Computed values

Crystal, Symmetry, System, Functional, Remark, Result
RbH₄VO₂F₄, "C2/c, #15", "neutral F monovacancy (v_{F}) (site 2 of 2), periodic cell with 24 atoms", DFT-r2SCAN, -, maximum atomic displacement in the host lattice 0.972 Å
Pd₂Se₃, -, free-standing 2D crystal, DFT (LDA), -, ionization energy 5.0 eV
VCu₂, "I4/mmm, #139", "(001) slab, 11.3 Å slab", PET-OMat-S (machine-learned potential), -, surface formation energy 1.5 J/m^2
Pd₁₂In₃Sn, "P4/mmm, #123", "Cd-for-In substitution (Cd_{In}) (site 1 of 2), 1-in-6 replacement", DFT-r2SCAN, -, DOS within ~0.4 eV of E_F 0.695 states/eV per atom
ordered TiPtS₃Te₀.₅Se₀.₅, "P1, #1", -, rVV10, -, formation energy -0.8 eV/atom
CaCuO₂, "P4/mmm, #123", "Cl-for-O substitution (Cl_{O}), 1-in-16 replacement", DFT-r2SCAN, -, a 3.901 Å; lattice constant c 3.191 Å; mean dopant–neighbour distance over the 2 closest atoms 2.120 Å; atomic volume change ΔΩ/Ω_0 4.413 %
WZ indium(III) phosphide, -, "Mn-for-In substitution (Mn_{In}), 1-in-18 replacement", mTASK, -, M_tot per cell 4.011 μ_B; highest spin moment of any atom 4.327 μ_B
Fe₄CoPt₃, "C2/m, #12", -, DFT-PBEsol, -, DOS within ~0.4 eV of E_F 0.949 states/eV per atom; DOS spin polarization near E_F -30.89 %; highest spin moment of any atom 2.793 μ_B
Sr₂Ir₂GaSi, "P4mm, #99", -, DFT-r2SCAN, -, volume per atom 23 Å^3/atom
Cd2Zn4S2Te3Se, C2, -, DFT-HSE06, -, volume per atom 24 Å^3/atom
Sc₃Pt₃CuGe₂, "P6̄2m, #189", "(101̄0) slab, 22.7 Å slab", WC, -, theoretical band gap E_g 0.0 eV
Ti4AuC2As, P-6m2, -, DFT-PBEsol, -, compression modulus 177 GPa
Ba₃Al₅, "P6₃/mmc, #194", "neutral Ba monovacancy (V_{Ba}) (14-fold site), periodic cell with 32 atoms", r2SCAN+D3(BJ), -, DOS within ~0.4 eV of E_F 0.470 states/eV per atom
digallium triselenide, "C2/m, #12", "free-standing 2D crystal, 2L", DFT (LDA), -, effective mass of electrons 0.19 mₑ
Y₃Fe₂B₂N₃, "I4/mmm, #139", -, DFT-r2SCAN, -, a 3.440 Å; lattice constant c 20.56 Å
Hf4VS9Te, P3m1, "neutral S vacancy (site 2 of 9), 45-atom cell, from the pure elements", PET-OMat-S (machine-learned potential), doubtful: it includes the strain energy of another functional's geometry, E_f 3.3 eV
Ba₂CaAg₂S₄, "C2/m, #12", -, DFT-PBEsol, -, formation energy -1.5 eV/atom
ThAsS, P4/nmm, "neutral C interstitial, 24-atom cell", DFT-HSE06, -, DOS within ~0.4 eV of E_F 0.207 states/eV per atom
ordered YSc₁.₅In₀.₅N₃, "Pm, #6", "neutral Sc monovacancy (V_{Sc}) (site 1 of 3), 24-atom supercell, elemental reference states", DFT-PBEsol, doubtful, E_f 9.0 eV
SrCoRuGe₂, "I4̄m2, #119", "Ir-for-Co substitution (Ir_{Co}), 1-in-5 replacement", DFT-PBEsol, -, DOS within ~0.4 eV of E_F 0.516 states/eV per atom
BiSbSSe₂, "Pm, #6", -, r2SCAN+D3(BJ)+SOC, -, excess enthalpy over a mechanical mixture of R3m Sb₂SSe₂ and R3m Bi₂SSe₂ -0.718 meV/atom
HfIr2Zn, Fm-3m, "Ga substituting for Zn, 1 in 8", DFT-r2SCAN, doubtful, DOS within ~0.4 eV of E_F 0.391 states/eV per atom
ScFe₄Al₈, "I4/mmm, #139", "Ni-for-Fe substitution (Ni_{Fe}), 1-in-8 replacement", PBEsol+DMFT, -, maximum dynamically screened moment of a d shell in the paramagnetic state 1.070 μ_B; maximum instantaneous local moment of a d shell 1.908 μ_B
V₄SbSe₈, "F4̄3m, #216", "(001) slab, 10.2 Å slab", DFT-PBEsol, -, DOS within ~0.2 eV of E_F 0.548 states/eV per atom; DOS spin polarization near E_F -27.76 %; highest spin moment of any atom 1.008 μ_B